Crystal; Space group; System; Theory; Result
one Zr atom on a perfect, vacancy-free 1T-HfSe2 ML sheet (freestanding); -; adsorbed state, relaxed; r2SCAN+rVV10; "Bader partial charge of zirconium 1.32 e; m_Hirshfeld(Zr) 0.59 Bohr magnetons; total magnetisation 2 Bohr magnetons; shortest Zr–Se distance d_min 2.53 Å; shortest Zr–Hf distance d_min 3.25 Å"
ZrSiO4 (zirconium orthosilicate); I41/amd; H_{i}–Al_{Si} pair, q = 0; r2SCAN; "net Bader charge of one zirconium atom located 2.7 Å from the centre of the defect 2.74 e; net Bader charge of one oxygen atom located 2.9 Å from the centre of the defect -1.49 e; net Bader charge of one silicon atom located 2.9 Å from the centre of the defect 3.18 e; net Bader charge of one zirconium atom located 3.1 Å from the centre of the defect 2.73 e; average net Bader charge of 2 oxygen atoms at a distance of 3.4 Å from the defect centre -1.49 e; net Bader charge of one zirconium atom located 3.6 Å from the centre of the defect 2.75 e"